Q: What does MACE-MPA-0 (machine-learned potential) give for the point defect Ga_{Mg} (10-fold site) in Mg4AuSn (R-3m) (1 in 16)?
A: The substitution energy is 0.16 eV.

Q: What does HSE give for substitutional vanadium on the niobium site (14-fold site) in Nb6CP2 (C2/m) (1 in 18) (remark: doubtful: it includes the strain energy of another functional's geometry)?
A: The substitution energy is 0.58 eV.

Q: What does HSE give for Sb substituting for Hg (site 1 of 4) in CdHg4Zn3Te8 (Cm) (1 in 12) (remark: doubtful: it includes the strain energy of another functional's geometry)?
A: The substitution energy is 2.08 eV.

Task: estimate the HSE result for the point defect Se_{S} in PtPS (P2_13) (1 in 16) (remark: doubtful: it includes the strain energy of another functional's geometry).
Answer: substitution energy 0.20 eV

Q: What does r²SCAN give for the point defect K_{Ba} in Ba2CePtO6 (Fm-3m) (1 in 6)?
A: The substitution energy is 3.85 eV.

Task: estimate the MACE-MPA-0 (machine-learned potential) result for the point defect Cl_{As} in wurtzite gallium monoarsenide (1 in 24).
Answer: substitution energy 0.12 eV

Q: What does r²SCAN give for the point defect Rh_{W} in δ-tungsten mononitride (P-6m2) (1 in 18)?
A: The substitution energy is -0.33 eV.

Task: estimate the SG4 result for the point defect Ga_{In} in AuInSn (F-43m) (1 in 8) (remark: doubtful: it includes the strain energy of another functional's geometry).
Answer: substitution energy 0.08 eV

Q: What does PET-OMAD-S (machine-learned potential) give for the point defect Ta_{Ag} in Ti2Ag (I4/mmm) (1 in 9)?
A: The substitution energy is 1.15 eV.

Task: estimate the MACE-MPA-0 (machine-learned potential) result for the point defect Pb_{In} in Y4InSnC2 (P-6m2) (1 in 4).
Answer: substitution energy -0.53 eV

Q: What does r²SCAN give for In substituting for Ga in Ni2GaGeO6 (R3) (1 in 4)?
A: The substitution energy is 0.93 eV.

Q: What does GGA-PBEsol give for the point defect In_{Al} (site 1 of 3) in Ni4AuAl3 (P4/mmm) (1 in 12)?
A: The substitution energy is 1.69 eV.

Task: estimate the r²SCAN result for K substituting for Rb in RbSn2Br5 (Fmmm) (1 in 4).
Answer: substitution energy 0.15 eV

Task: estimate the SevenNet-0 (machine-learned potential) result for the point defect Ga_{Al} in LaPtNiAl (R3m) (1 in 8).
Answer: substitution energy 0.10 eV

Task: estimate the optB86b-vdW result for the point defect In_{Ga} (3-fold site) in Sr6Ga5N (R-3c) (1 in 10) (remark: doubtful: it includes the strain energy of another functional's geometry).
Answer: substitution energy 0.04 eV

Q: What does GGA-PBEsol give for the point defect As_{O} (next to 1 Ru) in K2NiF4-type SRO214 (1 in 20)?
A: The substitution energy is 5.74 eV.

Task: estimate the rev-vdW-DF2 result for the point defect Bi_{Sn} (site 2 of 2) in ZrNbSn2S8 (Pm) (1 in 8) (remark: doubtful: it includes the strain energy of another functional's geometry).
Answer: substitution energy 0.15 eV

Q: What does PET-OMAD-S (machine-learned potential) give for the point defect Zr_{Y} (14-fold site) in Y5Zn2Bi (I4/mcm) (1 in 20)?
A: The substitution energy is 0.55 eV.

Task: estimate the optPBE-vdW result for Zn substituting for Cd (6-fold site) in Au3Cd5 (C2/c) (1 in 20).
Answer: substitution energy -0.14 eV

Task: estimate the r²SCAN result for the point defect S_{As} (next to 4 In) in In6GaP4As3 (Cm) (1 in 9).
Answer: substitution energy 0.12 eV

Q: What does optB88-vdW give for the point defect Li_{Zn} in CsMg2Zn2As3 (Pmmm) (1 in 8) (remark: doubtful: it includes the strain energy of another functional's geometry)?
A: The substitution energy is -0.38 eV.

Task: estimate the HSE result for the point defect Ga_{Zn} in Cd3ZnS3Se (Cm) (1 in 4).
Answer: substitution energy 1.40 eV

Q: What does HSE give for Au substituting for Mg in Mg2Cd3STe4 (Cm) (1 in 6) (remark: doubtful: it includes the strain energy of another functional's geometry)?
A: The substitution energy is 3.18 eV.

Q: What does HSE give for the point defect Au_{In} in Pd3In (Pm-3m) (1 in 8) (remark: doubtful: it includes the strain energy of another functional's geometry)?
A: The substitution energy is 2.03 eV.

Q: What does N12 give for Ga substituting for Hg in MgCdHg2Te4 (I-42m) (1 in 8) (remark: doubtful: it includes the strain energy of another functional's geometry)?
A: The substitution energy is 0.19 eV.

Task: estimate the r²SCAN result for the point defect As_{Ge} in Ba5Ge2Bi (Fmmm) (1 in 8).
Answer: substitution energy -1.49 eV

Task: estimate the HSE result for the point defect Ca_{In} in InS (indium(II) sulfide) (Pnnm) (1 in 16).
Answer: substitution energy -1.05 eV

Q: What does MS-B86bl give for the point defect La_{Ba} in BaZn2 (Imma) (1 in 8) (remark: doubtful: it includes the strain energy of another functional's geometry)?
A: The substitution energy is -0.40 eV.

Task: estimate the LDA result for the point defect Ag_{Rh} in HfZrMoRh (F-43m) (1 in 8) (remark: doubtful: it includes the strain energy of another functional's geometry).
Answer: substitution energy 1.53 eV

Q: What does HSE give for the point defect Hf_{Sc} in ScAg3Zn2 (P6_3/mmc) (1 in 6)?
A: The substitution energy is 1.00 eV.

Task: estimate the HSE result for the point defect Cu_{Cr} in Z-phase NbCrN (1 in 8).
Answer: substitution energy 0.96 eV

Task: estimate the r²SCAN+rVV10 result for the point defect As_{Se} (site 4 of 5) in Zr2Pt3Se10 (P-3m1) (1 in 30).
Answer: substitution energy 1.81 eV